{"formula": "Ca6IrO", "sg": "P-31m", "xc": "LDA", "calculated band gap [eV]": 0.00}
{"formula": "PdZrF6", "sg": "R-3", "case": "at 4.5 GPa", "xc": "PBEsol+DMFT", "largest lasting moment of a d shell in the paramagnet [μB]": 1.839, "largest instantaneous moment of a d shell [μB]": 1.880}
{"formula": "GaCoIrV", "sg": "No. 216", "xc": "r2SCAN", "volume [Å³ per atom]": 13.1}
{"formula": "AlLiSiGeO6", "sg": "No. 3", "case": "+1% (010) biaxial strain, out-of-plane dimension fixed", "xc": "evGW0@r2SCAN", "calculated band gap [eV]": 7.84}